crystal; system; functional; remark; result
an O vacancy with 2 N in place of 2 O beside it near the interface of amorphous Al2O3 on amorphous SiO2; 1.2 Å into the amorphous Al2O3 from interface 1; HISS; "one site in one model; a nearby site is lower; a lower state of another sort isn't counted; includes a wider rearrangement of the stack; a lower structure may be missing; not checked against measurements"; passivation reaction energy (negative if exothermic) exchanging atoms with N2 molecules and O2 molecules (Fermi level at mid-gap of amorphous Al2O3) 7.08 eV
V_O with 2 N substituting for 2 adjacent O, near the amorphous SiO2/amorphous InGaZnO4 interface; at a depth of 6.4 Å in amorphous InGaZnO4 from interface 1; r²SCAN; "one site in one model; a nearby site is lower; a lower state of another sort isn't counted; a lower structure may be missing; the defect moves or rebonds away from this site; an unsure charge correction; not checked against measurements"; passivation reaction energy (negative if exothermic) exchanging atoms with N2 molecules and O2 molecules (Fermi level at mid-gap of amorphous InGaZnO4) 4.88 eV